We ran GGA-PBEsol on Sr2ZnPAs (P2_1/m, no. 11) and found that its E_form is -0.90 eV per atom.